Relaxed structures from a DFT study of CH3 adsorbed on Al-terminated RuAl(100) precovered with 1.9 chd per nm²

They can include metastable forms and reference structures, such as a clean host or a free molecule. Learned potentials proposed many of the starting structures, and made any amorphous part.

A slab (Al72C19H27Ru54), relaxed in rev-vdW-DF2 with the first 72 atoms held:
172
Lattice="12.6974 0 0 0 12.6974 0 0 0 25" pbc="T T F"
Al 0 0 6
Al 4.233 0 6
Al 8.465 0 6
Al 2.116 2.116 6
Al 6.349 2.116 6
Al 10.581 2.116 6
Al 0 4.233 6
Al 4.233 4.233 6
Al 8.465 4.233 6
Al 2.116 6.349 6
Al 6.349 6.349 6
Al 10.581 6.349 6
Al 0 8.465 6
Al 4.233 8.465 6
Al 8.465 8.465 6
Al 2.116 10.581 6
Al 6.349 10.581 6
Al 10.581 10.581 6
Ru 2.116 0 7.496
Ru 6.349 0 7.496
Ru 10.581 0 7.496
Ru 0 2.116 7.496
Ru 4.233 2.116 7.496
Ru 8.465 2.116 7.496
Ru 2.116 4.233 7.496
Ru 6.349 4.233 7.496
Ru 10.581 4.233 7.496
Ru 0 6.349 7.496
Ru 4.233 6.349 7.496
Ru 8.465 6.349 7.496
Ru 2.116 8.465 7.496
Ru 6.349 8.465 7.496
Ru 10.581 8.465 7.496
Ru 0 10.581 7.496
Ru 4.233 10.581 7.496
Ru 8.465 10.581 7.496
Al 0 0 8.993
Al 4.233 0 8.993
Al 8.465 0 8.993
Al 2.116 2.116 8.993
Al 6.349 2.116 8.993
Al 10.581 2.116 8.993
Al 0 4.233 8.993
Al 4.233 4.233 8.993
Al 8.465 4.233 8.993
Al 2.116 6.349 8.993
Al 6.349 6.349 8.993
Al 10.581 6.349 8.993
Al 0 8.465 8.993
Al 4.233 8.465 8.993
Al 8.465 8.465 8.993
Al 2.116 10.581 8.993
Al 6.349 10.581 8.993
Al 10.581 10.581 8.993
Ru 2.116 0 10.489
Ru 6.349 0 10.489
Ru 10.581 0 10.489
Ru 0 2.116 10.489
Ru 4.233 2.116 10.489
Ru 8.465 2.116 10.489
Ru 2.116 4.233 10.489
Ru 6.349 4.233 10.489
Ru 10.581 4.233 10.489
Ru 0 6.349 10.489
Ru 4.233 6.349 10.489
Ru 8.465 6.349 10.489
Ru 2.116 8.465 10.489
Ru 6.349 8.465 10.489
Ru 10.581 8.465 10.489
Ru 0 10.581 10.489
Ru 4.233 10.581 10.489
Ru 8.465 10.581 10.489
Al 4.251 0.005 11.963
Al 12.689 0.002 11.966
Al 2.103 2.127 11.982
Al 6.348 2.114 11.98
Al 10.592 2.112 11.971
Al 0.011 4.228 11.969
Al 4.228 4.228 11.971
Al 8.466 4.227 11.957
Al 2.137 6.348 11.986
Al 6.337 6.339 11.965
Al 10.572 6.344 11.952
Al 4.213 8.462 11.956
Al 8.486 8.47 11.96
Al 12.692 8.472 11.971
Al 2.115 10.58 11.975
Al 6.347 10.591 11.973
Al 10.591 10.585 11.971
Al 8.451 12.694 11.962
Ru 2.126 0.007 13.452
Ru 10.576 0.032 13.504
Ru 4.208 2.098 13.523
Ru 8.492 2.112 13.512
Ru 2.091 4.203 13.549
Ru 10.618 4.19 13.514
Ru 6.351 4.271 13.549
Ru 0.011 6.349 13.453
Ru 4.25 6.345 13.536
Ru 8.434 6.359 13.483
Ru 2.077 8.505 13.529
Ru 6.358 8.462 13.452
Ru 10.601 8.466 13.539
Ru 4.236 10.597 13.503
Ru 8.445 10.566 13.512
Ru 12.687 2.171 13.569
Ru 0.036 10.534 13.563
Ru 6.332 12.653 13.576
Al 0.014 0 14.711
Al 6.355 2.117 14.739
Al 8.497 4.251 14.737
Al 10.574 6.325 14.7
Al 4.217 8.48 14.705
Al 10.587 10.603 14.747
Al 4.212 4.221 14.768
Al 2.107 6.369 14.839
Al 8.462 8.45 14.843
Al 8.463 12.681 14.766
Al 4.194 12.678 14.879
Al 2.083 2.043 15
Al 0.006 4.328 15.015
Al 6.351 6.444 15.027
Al 6.337 10.473 14.999
Al 2.137 10.669 15.025
Al 10.592 2.119 15.081
Al -0.001 8.368 15.051
H 0.146 0.589 16.656
H 10.802 5.829 16.674
H 4.483 8.942 16.694
C 6.733 6.878 17.032
C 2.426 11.185 17.034
C 2.139 1.449 17.072
C 10.398 2.088 17.089
C 0.097 4.95 17.067
C 1.533 7.007 17.099
C 7.914 7.78 17.081
C 0.347 7.904 17.053
C 6.473 9.835 17.059
C 3.595 12.107 17.104
C 3.427 0.782 17.194
C 1.385 5.634 17.174
C 7.765 9.153 17.154
H 2.279 5.02 17.332
H 2.527 7.432 17.278
H 8.91 7.359 17.253
H 8.658 9.767 17.315
H 4.591 11.704 17.31
H 4.314 1.403 17.357
H 9.492 2.641 17.395
C 0.938 0.573 17.457
H 10.283 1.056 17.468
C 11.59 5.81 17.483
H 7.012 5.896 17.458
H 0.618 8.876 17.501
C 5.281 8.962 17.491
H 2.7 10.227 17.51
H 2.141 2.415 17.602
H 11.246 2.535 17.633
H 0.123 3.989 17.603
H 6.512 10.786 17.616
H 0.339 11.207 17.721
H 4.692 6.902 17.833
H 10.997 7.869 17.839
C 1.258 11.812 17.825
C 11.916 7.258 17.884
C 5.612 7.511 17.879
H 0.386 1.041 18.29
H 11.039 5.312 18.3
H 4.744 9.446 18.325
H 12.227 7.246 18.946
H 5.931 7.513 18.939
H 1.523 11.793 18.9

A slab (Al72C19H27Ru54), relaxed in rev-vdW-DF2 with the first 72 atoms held:
172
Lattice="12.6974 0 0 0 12.6974 0 0 0 25" pbc="T T F"
Al 0 0 6
Al 4.233 0 6
Al 8.465 0 6
Al 2.116 2.116 6
Al 6.349 2.116 6
Al 10.581 2.116 6
Al 0 4.233 6
Al 4.233 4.233 6
Al 8.465 4.233 6
Al 2.116 6.349 6
Al 6.349 6.349 6
Al 10.581 6.349 6
Al 0 8.465 6
Al 4.233 8.465 6
Al 8.465 8.465 6
Al 2.116 10.581 6
Al 6.349 10.581 6
Al 10.581 10.581 6
Ru 2.116 0 7.496
Ru 6.349 0 7.496
Ru 10.581 0 7.496
Ru 0 2.116 7.496
Ru 4.233 2.116 7.496
Ru 8.465 2.116 7.496
Ru 2.116 4.233 7.496
Ru 6.349 4.233 7.496
Ru 10.581 4.233 7.496
Ru 0 6.349 7.496
Ru 4.233 6.349 7.496
Ru 8.465 6.349 7.496
Ru 2.116 8.465 7.496
Ru 6.349 8.465 7.496
Ru 10.581 8.465 7.496
Ru 0 10.581 7.496
Ru 4.233 10.581 7.496
Ru 8.465 10.581 7.496
Al 0 0 8.993
Al 4.233 0 8.993
Al 8.465 0 8.993
Al 2.116 2.116 8.993
Al 6.349 2.116 8.993
Al 10.581 2.116 8.993
Al 0 4.233 8.993
Al 4.233 4.233 8.993
Al 8.465 4.233 8.993
Al 2.116 6.349 8.993
Al 6.349 6.349 8.993
Al 10.581 6.349 8.993
Al 0 8.465 8.993
Al 4.233 8.465 8.993
Al 8.465 8.465 8.993
Al 2.116 10.581 8.993
Al 6.349 10.581 8.993
Al 10.581 10.581 8.993
Ru 2.116 0 10.489
Ru 6.349 0 10.489
Ru 10.581 0 10.489
Ru 0 2.116 10.489
Ru 4.233 2.116 10.489
Ru 8.465 2.116 10.489
Ru 2.116 4.233 10.489
Ru 6.349 4.233 10.489
Ru 10.581 4.233 10.489
Ru 0 6.349 10.489
Ru 4.233 6.349 10.489
Ru 8.465 6.349 10.489
Ru 2.116 8.465 10.489
Ru 6.349 8.465 10.489
Ru 10.581 8.465 10.489
Ru 0 10.581 10.489
Ru 4.233 10.581 10.489
Ru 8.465 10.581 10.489
Al 0.01 0.002 11.978
Al 8.459 0.006 11.958
Al 2.094 2.119 11.963
Al 6.365 2.116 11.987
Al 10.582 2.111 11.971
Al 0.01 4.224 11.973
Al 4.236 4.235 11.977
Al 8.461 4.23 11.963
Al 2.14 6.349 11.965
Al 6.331 6.339 11.973
Al 10.568 6.343 11.952
Al 4.221 8.465 11.969
Al 8.482 8.467 11.957
Al 12.686 8.477 11.968
Al 2.125 10.585 11.967
Al 6.338 10.582 11.967
Al 10.588 10.587 11.965
Al 4.237 12.693 11.97
Ru 0.007 6.353 13.448
Ru 2.153 0 13.524
Ru 10.588 0.031 13.519
Ru 4.241 2.115 13.462
Ru 8.481 2.116 13.522
Ru 10.613 4.192 13.514
Ru 2.122 4.253 13.514
Ru 8.429 6.366 13.488
Ru 2.083 8.455 13.495
Ru 6.357 8.463 13.459
Ru 10.593 8.468 13.541
Ru 8.438 10.571 13.485
Ru 6.322 12.657 13.538
Ru 12.655 2.161 13.569
Ru 6.322 4.258 13.55
Ru 4.247 6.296 13.569
Ru 0.006 10.544 13.554
Ru 4.273 10.633 13.571
Al 0.024 0.005 14.749
Al 2.109 2.134 14.726
Al 8.469 4.251 14.729
Al 10.569 6.324 14.698
Al 4.225 8.466 14.697
Al 10.557 10.604 14.748
Al 8.447 12.683 14.736
Al 6.346 2.105 14.842
Al 8.456 8.47 14.848
Al 2.143 10.565 14.769
Al 2.104 6.358 14.858
Al 4.221 4.141 15.014
Al 0.018 4.332 14.996
Al 6.343 6.424 15.005
Al 12.681 8.374 15.027
Al 6.364 10.482 15.042
Al 4.251 0.1 15.052
Al 10.558 2.127 15.097
H 10.759 5.786 16.648
H 2.322 2.639 16.713
H 4.492 7.909 16.662
C 0.079 4.972 17.047
C 0.278 7.939 17.04
C 6.722 9.993 17.047
C 4.594 0.562 17.055
C 5.771 1.472 17.107
C 10.479 2.082 17.108
C 4.322 3.52 17.078
C 6.468 7.028 17.069
C 1.471 7.063 17.112
C 7.903 9.086 17.093
C 5.615 2.843 17.181
C 1.352 5.688 17.165
C 7.754 7.712 17.172
H 6.77 1.058 17.287
H 6.506 3.461 17.339
H 2.257 5.101 17.335
H 8.648 7.099 17.329
H 2.455 7.504 17.294
H 8.899 9.505 17.276
H 9.818 1.272 17.464
C 3.127 2.646 17.503
H 10.087 3.024 17.532
C 11.554 5.809 17.451
C 5.269 7.895 17.478
H 0.516 8.922 17.487
H 7.001 10.961 17.506
H 4.874 12.289 17.501
H 11.469 1.91 17.566
H 0.117 4.015 17.592
H 4.354 4.476 17.628
H 6.494 6.068 17.609
H 10.897 7.859 17.74
H 2.533 0.586 17.812
C 11.83 7.276 17.834
H 4.659 9.947 17.805
C 3.454 1.192 17.881
C 5.585 9.348 17.871
H 2.594 3.12 18.347
H 11.02 5.312 18.28
H 4.717 7.407 18.302
H 3.753 1.185 18.947
H 12.098 7.292 18.907
H 5.884 9.35 18.936

A slab (Al72C19H27Ru54), relaxed in rev-vdW-DF2 with the first 72 atoms held:
172
Lattice="12.6974 0 0 0 12.6974 0 0 0 25" pbc="T T F"
Al 0 0 6
Al 4.233 0 6
Al 8.465 0 6
Al 2.116 2.116 6
Al 6.349 2.116 6
Al 10.581 2.116 6
Al 0 4.233 6
Al 4.233 4.233 6
Al 8.465 4.233 6
Al 2.116 6.349 6
Al 6.349 6.349 6
Al 10.581 6.349 6
Al 0 8.465 6
Al 4.233 8.465 6
Al 8.465 8.465 6
Al 2.116 10.581 6
Al 6.349 10.581 6
Al 10.581 10.581 6
Ru 2.116 0 7.496
Ru 6.349 0 7.496
Ru 10.581 0 7.496
Ru 0 2.116 7.496
Ru 4.233 2.116 7.496
Ru 8.465 2.116 7.496
Ru 2.116 4.233 7.496
Ru 6.349 4.233 7.496
Ru 10.581 4.233 7.496
Ru 0 6.349 7.496
Ru 4.233 6.349 7.496
Ru 8.465 6.349 7.496
Ru 2.116 8.465 7.496
Ru 6.349 8.465 7.496
Ru 10.581 8.465 7.496
Ru 0 10.581 7.496
Ru 4.233 10.581 7.496
Ru 8.465 10.581 7.496
Al 0 0 8.993
Al 4.233 0 8.993
Al 8.465 0 8.993
Al 2.116 2.116 8.993
Al 6.349 2.116 8.993
Al 10.581 2.116 8.993
Al 0 4.233 8.993
Al 4.233 4.233 8.993
Al 8.465 4.233 8.993
Al 2.116 6.349 8.993
Al 6.349 6.349 8.993
Al 10.581 6.349 8.993
Al 0 8.465 8.993
Al 4.233 8.465 8.993
Al 8.465 8.465 8.993
Al 2.116 10.581 8.993
Al 6.349 10.581 8.993
Al 10.581 10.581 8.993
Ru 2.116 0 10.489
Ru 6.349 0 10.489
Ru 10.581 0 10.489
Ru 0 2.116 10.489
Ru 4.233 2.116 10.489
Ru 8.465 2.116 10.489
Ru 2.116 4.233 10.489
Ru 6.349 4.233 10.489
Ru 10.581 4.233 10.489
Ru 0 6.349 10.489
Ru 4.233 6.349 10.489
Ru 8.465 6.349 10.489
Ru 2.116 8.465 10.489
Ru 6.349 8.465 10.489
Ru 10.581 8.465 10.489
Ru 0 10.581 10.489
Ru 4.233 10.581 10.489
Ru 8.465 10.581 10.489
Al 4.219 0.008 11.967
Al 2.107 2.109 11.961
Al 6.358 2.13 11.953
Al 10.581 2.114 11.975
Al 4.232 4.219 11.954
Al 8.467 4.231 11.966
Al 12.691 4.239 11.957
Al 10.583 6.332 11.986
Al 2.116 6.36 11.967
Al 6.359 6.367 11.973
Al 0.006 8.46 11.969
Al 4.231 8.479 11.97
Al 8.462 8.46 11.976
Al 2.117 10.571 11.971
Al 6.347 10.559 11.965
Al 10.582 10.605 11.962
Al 8.472 12.692 11.976
Al 12.692 12.685 11.978
Ru 4.226 2.11 13.522
Ru 8.503 2.08 13.538
Ru 12.667 2.109 13.513
Ru 10.582 4.214 13.522
Ru 2.126 4.258 13.483
Ru 6.331 4.27 13.491
Ru 4.237 6.342 13.458
Ru 0.042 6.374 13.537
Ru 8.44 6.37 13.545
Ru 10.585 8.455 13.46
Ru 0.001 10.542 13.525
Ru 4.247 10.614 13.509
Ru 8.45 10.576 13.503
Ru 6.342 12.69 13.451
Ru 10.53 0.043 13.575
Ru 2.065 8.425 13.575
Ru 6.4 8.454 13.563
Ru 2.147 12.691 13.553
Al 2.098 2.141 14.744
Al 6.372 2.129 14.699
Al 0.014 4.249 14.735
Al 8.446 4.228 14.735
Al 4.234 8.471 14.701
Al 10.564 10.586 14.726
Al 12.685 12.673 14.749
Al 4.227 4.244 14.846
Al 10.593 6.348 14.838
Al 2.133 10.555 14.773
Al 6.361 10.592 14.862
Al 4.313 0.022 14.993
Al 2.22 6.331 15.041
Al 6.276 6.365 15
Al 8.558 8.47 15.005
Al 8.353 12.673 15.034
Al 10.577 2.139 15.104
Al 12.597 8.441 15.056
H 5.748 1.949 16.636
H 4.777 8.252 16.666
H 10.069 10.335 16.706
C 2.726 5.969 17.04
C 7.826 12.379 17.038
C 10.671 2.221 17.112
C 3.659 4.804 17.09
C 5.683 6.283 17.074
C 11.226 6.898 17.099
C 12.133 8.078 17.056
C 9.176 8.344 17.068
C 6.904 11.208 17.104
C 4.871 12.67 17.06
C 5.029 4.987 17.185
C 9.855 7.051 17.167
C 5.534 11.379 17.189
H 3.263 3.802 17.292
H 5.663 4.109 17.346
H 11.642 5.899 17.276
H 9.238 6.158 17.321
H 7.307 10.212 17.313
H 11.694 2.471 17.446
H 4.906 10.497 17.352
C 5.745 1.171 17.452
H 10.001 2.992 17.534
H 1.766 5.67 17.504
C 4.796 7.469 17.476
H 0.406 7.796 17.501
C 10.047 9.536 17.5
H 8.785 12.108 17.511
H 10.403 1.264 17.591
H 6.65 6.283 17.602
H 8.221 8.307 17.619
H 3.896 12.671 17.573
H 7.812 1.758 17.748
C 7.198 0.846 17.835
H 2.728 8.034 17.794
H 12.102 10.129 17.84
C 3.347 7.121 17.863
C 11.497 9.207 17.893
H 5.266 1.729 18.277
H 5.269 8.026 18.305
H 9.561 10.074 18.333
H 7.204 0.569 18.907
H 3.35 6.824 18.929
H 11.493 8.894 18.954

A slab (Al72C19H27Ru54), relaxed in rev-vdW-DF2 with the first 72 atoms held:
172
Lattice="12.6974 0 0 0 12.6974 0 0 0 25" pbc="T T F"
Al 0 0 6
Al 4.233 0 6
Al 8.465 0 6
Al 2.116 2.116 6
Al 6.349 2.116 6
Al 10.581 2.116 6
Al 0 4.233 6
Al 4.233 4.233 6
Al 8.465 4.233 6
Al 2.116 6.349 6
Al 6.349 6.349 6
Al 10.581 6.349 6
Al 0 8.465 6
Al 4.233 8.465 6
Al 8.465 8.465 6
Al 2.116 10.581 6
Al 6.349 10.581 6
Al 10.581 10.581 6
Ru 2.116 0 7.496
Ru 6.349 0 7.496
Ru 10.581 0 7.496
Ru 0 2.116 7.496
Ru 4.233 2.116 7.496
Ru 8.465 2.116 7.496
Ru 2.116 4.233 7.496
Ru 6.349 4.233 7.496
Ru 10.581 4.233 7.496
Ru 0 6.349 7.496
Ru 4.233 6.349 7.496
Ru 8.465 6.349 7.496
Ru 2.116 8.465 7.496
Ru 6.349 8.465 7.496
Ru 10.581 8.465 7.496
Ru 0 10.581 7.496
Ru 4.233 10.581 7.496
Ru 8.465 10.581 7.496
Al 0 0 8.993
Al 4.233 0 8.993
Al 8.465 0 8.993
Al 2.116 2.116 8.993
Al 6.349 2.116 8.993
Al 10.581 2.116 8.993
Al 0 4.233 8.993
Al 4.233 4.233 8.993
Al 8.465 4.233 8.993
Al 2.116 6.349 8.993
Al 6.349 6.349 8.993
Al 10.581 6.349 8.993
Al 0 8.465 8.993
Al 4.233 8.465 8.993
Al 8.465 8.465 8.993
Al 2.116 10.581 8.993
Al 6.349 10.581 8.993
Al 10.581 10.581 8.993
Ru 2.116 0 10.489
Ru 6.349 0 10.489
Ru 10.581 0 10.489
Ru 0 2.116 10.489
Ru 4.233 2.116 10.489
Ru 8.465 2.116 10.489
Ru 2.116 4.233 10.489
Ru 6.349 4.233 10.489
Ru 10.581 4.233 10.489
Ru 0 6.349 10.489
Ru 4.233 6.349 10.489
Ru 8.465 6.349 10.489
Ru 2.116 8.465 10.489
Ru 6.349 8.465 10.489
Ru 10.581 8.465 10.489
Ru 0 10.581 10.489
Ru 4.233 10.581 10.489
Ru 8.465 10.581 10.489
Al 4.239 0.004 11.969
Al 12.694 0.008 11.973
Al 2.104 2.113 11.961
Al 6.34 2.121 11.967
Al 10.6 2.119 11.96
Al 0.002 4.23 11.976
Al 4.25 4.229 11.975
Al 8.446 4.243 11.983
Al 2.119 6.344 11.957
Al 6.357 6.34 11.974
Al 10.575 6.35 11.967
Al 4.223 8.459 11.953
Al 8.485 8.462 11.986
Al 12.685 8.458 11.965
Al 2.136 10.586 11.96
Al 6.343 10.584 11.969
Al 10.562 10.581 11.958
Al 8.467 12.695 11.974
Ru 10.585 0.021 13.513
Ru 4.226 2.147 13.504
Ru 8.475 2.124 13.452
Ru 2.146 4.229 13.509
Ru 10.557 4.223 13.502
Ru 4.268 6.303 13.521
Ru 0.003 6.389 13.546
Ru 2.085 8.476 13.484
Ru 6.359 8.464 13.455
Ru 10.597 8.463 13.536
Ru 0.008 10.58 13.455
Ru 4.25 10.581 13.537
Ru 8.425 10.617 13.53
Ru 6.382 12.648 13.549
Ru 2.093 12.681 13.514
Ru 12.683 2.072 13.572
Ru 6.346 4.284 13.593
Ru 8.438 6.313 13.551
Al 4.238 0.021 14.742
Al 6.364 2.116 14.712
Al 0.004 4.235 14.728
Al 2.147 6.366 14.741
Al 4.225 8.44 14.701
Al 10.565 10.597 14.707
Al 2.115 2.099 14.765
Al 10.561 6.338 14.762
Al 8.455 8.48 14.84
Al 2.111 10.566 14.846
Al 10.547 2.123 14.867
Al 8.486 0.085 14.997
Al 8.445 4.154 15.038
Al 6.356 6.446 15.024
Al 0 8.56 15.026
Al 6.344 10.487 15.048
Al 12.681 12.591 15.004
Al 4.247 4.228 15.092
H 6.567 1.572 16.666
H 4.447 7.938 16.674
H 10.801 11.059 16.703
C 0.374 8.995 17.03
C 8.579 0.733 17.051
C 9.976 2.824 17.108
C 8.784 3.702 17.054
C 4.043 4.143 17.095
C 6.446 7.073 17.072
C 7.87 9.139 17.105
C 1.549 9.905 17.085
C 6.679 10.029 17.053
C 0.097 11.951 17.069
C 9.855 1.448 17.157
C 7.73 7.766 17.178
C 1.392 11.276 17.166
H 10.76 0.858 17.317
H 10.968 3.26 17.273
H 8.627 7.157 17.34
H 2.547 9.489 17.26
H 8.861 9.57 17.282
H 2.281 11.896 17.327
H 2.984 4.277 17.378
C 7.362 1.575 17.465
H 4.356 3.161 17.494
H 9.032 4.68 17.505
C 5.236 7.927 17.483
H 0.657 8.015 17.458
H 6.939 11.005 17.501
C 11.604 11.071 17.496
H 0.129 0.206 17.624
H 4.618 4.911 17.638
H 6.481 6.114 17.611
H 8.631 12.479 17.607
H 6.72 3.616 17.8
H 11.024 9.005 17.817
H 4.629 9.983 17.829
C 7.652 3.033 17.865
C 5.551 9.378 17.881
C 11.941 9.618 17.873
H 6.823 1.074 18.29
H 4.688 7.429 18.303
H 11.07 11.543 18.34
H 7.949 3.031 18.931
H 5.857 9.372 18.944
H 12.252 9.614 18.935
